DFT results

Formula	Symmetry	Case	Theory	Result
NiZnAs	P4/nmm	(001) surface, 16.6 Å film	SevenNet-l3i5 (machine-learned potential)	γ_surf 0.46 J/m2
intermetallic La4Pt3Au	Pmm2	neutral lanthanum interstitial (La_i), supercell of 32 atoms	r²SCAN	D(E) averaged from about 0.4 eV below to about 0.4 eV above EF 0.731 states/eV per atom